[DFT-r2SCAN] ScCu5Sn2 (space group P4/mmm), neutral Cu vacancy (13-fold site), 32-atom cell, from the pure elements: E_f = -0.19 eV
[TM] rubidium lithium aluminum hydride (Rb2LiAlH6) (space group Fm-3m, no. 225), (110) surface, film thickness 5.6 Å: ionisation energy = 4.16 eV
[DFT-PBEsol] Sr2Ti2AsSbOF2 (space group I4mm), (100) surface, 8.1 Å film: density of states within about 0.2 eV of the Fermi energy = 0.426 states/eV per atom
[DFT-PBEsol] Ti5Pt3 (space group P63/mcm), neutral Ti vacancy (8-fold site), 32-atom cell: density of states within about 0.4 eV of the Fermi energy = 1.183 states/eV per atom
[SevenNet-l3i5 (machine-learned potential)] Ti2N2O (space group Cmc2_1, no. 36): bulk modulus K = 96 GPa
[DFT-HSE06] Ba3ZnN2O (space group P4/mmm, no. 123), (110) surface, film thickness 14.4 Å: theoretical smallest valence-to-conduction band gap at the same k-point = 1.257 eV
[DFT-PBEsol] Ba2CdBi2 intermetallic (space group Cmc2_1, no. 36): ΔEf = -0.79 eV atom⁻¹
[DFT-HSE06] chalcopyrite AgAlS2 (space group I-42d), Sc substituting for Al, 25% Sc: cell parameter a = 5.755 Å, c = 10.71 Å, ⟨dNN⟩ (dopant site, 4-fold coordination) = 2.435 Å, volume change per atom = 3.541 %
[MACE-MPA-0 (machine-learned potential)] cesium indium bromide (CsInBr3) (space group R-3, no. 148), (10-10) surface, film thickness 7.0 Å: γ_surf = 0.11 J m-2
[DFT-r2SCAN] indium gallium aluminum antimonide (InGaAl3Sb5) (space group Imm2, no. 44), neutral In-on-Al antisite (InAl) (site 3 of 3), 50-atom supercell, referenced to the pure elements: E_f = 0.09 eV
[BEEF-vdW] titanium iron silicide (TiFe2Si) (space group Fm-3m, no. 225), (110) surface, film thickness 8.0 Å: γ_surf = 2.79 J m-2
[r2SCAN+SOC] Ga4NP2As (space group Cm, no. 8), Si substituting for P (SiP) (site 2 of 4), 1 of 12 replaced (remark: doubtful: it includes the strain energy of another functional's geometry): substitutional energy = 1.89 eV
[r2SCAN+rVV10] scandium bismuth sulfide (Sc3BiS6) (space group P2_1/m, no. 11): volume = 20.7 A^3/atom
[HSE12s] thallium platinum chloride (Tl2PtCl6) (space group Fm-3m, no. 225), (111) surface, film thickness 16.8 Å: theoretical bandgap = 3.21 eV
[DFT-PBEsol] CuTa2O6 (space group P-1) (remark: not the ground state): largest atomic spin magnetic moment = 0.620 Bohr magnetons
[DFT-r2SCAN] magnesium boride (MgB2), slab cut parallel to the (10-11) plane, about 11 Å thick, with scandium in place of the outermost magnesium: density of states within about 0.2 eV of the Fermi energy = 0.211 states/eV per atom